Compound, Symmetry, System, Functional, Remark, Result
InGaZnO4, "P2/m, no. 10", "defect pair of an In vacancy and a substitutional N impurity at the O site, Ga and Zn ordered in rows, charge 0, spin 1, on the In site with 6 O at a mean 2.19 Å and the O site with 1 Ga and 3 In at a mean 2.15 Å, about C1 symmetry, nucleus: Ga with 5 O at 1.86 to 2.09 Å, 4.49 Å from the atom with the most spin", r²SCAN on HSE06 geometries, -, quadrupole coupling eQVzz/h of ⁶⁹Ga -17.1 MHz; net spin on the atom (in its Voronoi cell) 0.000 electrons
wurtzite ZnO, P63mc, "vanadium (V, which isn't a vacancy) on Zn's site, charge +2, spin 1/2, about Cs symmetry, nucleus: Zn with 4 O at 1.93 to 2.11 Å, 3.27 Å from the atom with the most spin, mean of 2 alike", r²SCAN on HSE06 geometries, the isotropic part lacks core polarization, isotropic ⁶⁷Zn hyperfine coupling a 5.89 MHz; axial ⁶⁷Zn hyperfine coupling b (A∥ = a + 2b) 0.35 MHz